First-principles data

Task: estimate the r²SCAN result for BeAg2I2Br2 [Fmm2].
Answer: highest zone-centre vibration of the computed cell 487.1 cm⁻¹ and energy of mixing from BeAg2I4 and BeAg2Br4 in the I-42m structure -1.579 meV/atom

Task: estimate the r²SCAN result for Pb6S2Te3Se [Cm].
Answer: highest zone-centre vibration of the computed cell 186.5 cm⁻¹ and energy of mixing from Pb3STe2 and Pb3SSe2 in the P-3m1 structure 5.513 meV/atom